{"compound": "ordinary carbon-carbon bond near the boundary between SiO2 and the polar faces of the 4H polytype of SiC (model 4)", "system": "1.1 Å into the 4H-SiC from interface 1, the Si face, (0001), of 4H-SiC against SiO2", "method": "r2SCAN", "remark": "one site in one model; one charge is only metastable; the defect moves or rebonds away from this site; the same calculation in HSE06 missed its lab check", "thermodynamic transition level ε(+2/0) relative to the 4H-SiC valence band maximum [eV]": -0.31, "thermodynamic transition level ε(+1/0) relative to the 4H-SiC valence band maximum [eV]": -1.29}